We ran r2SCAN meta-GGA on ScMgGaSn in Pmmm and found that its EFG V_zz (Sn) is 13.9 ×10²¹ V/m² and its (V_xx − V_yy)/V_zz at the Sn site is 0.95.
We ran r2SCAN meta-GGA on TiVWAl in F-43m and found that its formation energy per atom is -0.24 eV atom⁻¹.
When Tl6SCl4 in P4/mnc is calculated with r²SCAN+rVV10, the electron DOS mass m_de is 0.35 m_0, the effective density of states in the conduction band at 300 K is 5.2e+18 per cm³, the splitting between the lowest and second-lowest conduction bands is 0.16 eV, the effective mass (holes) is 0.31 m_0, the hole density-of-states effective mass is 0.53 m_0 and the effective density of states in the valence band at 300 K is 9.6e+18 per cm³.
We ran r2SCAN meta-GGA on Nb2Rh5Ga in Pbam and found that its EFG V_zz (Nb) is -2.02 ×10²¹ V/m², its (V_xx − V_yy)/V_zz at the Nb site is 0.77, its Nb NQCC (absolute value) is 15.6 MHz, its max. NQR freq. (Nb) is 2.47 MHz, its EFG V_zz (Ga) is 3.84 ×10²¹ V/m² and its (V_xx − V_yy)/V_zz at the Ga site is 0.40.